Task: estimate the SevenNet-l3i5 (machine-learned potential) result for orthorhombic Ir2RuFe6Ni3 (space group Cmmm) (remark: doubtful: the cell and its end members may not have kept one structure).
Answer: energy of mixing from RuFe2Ni and IrFe2Ni in the P4/mmm structure -15.98 meV/atom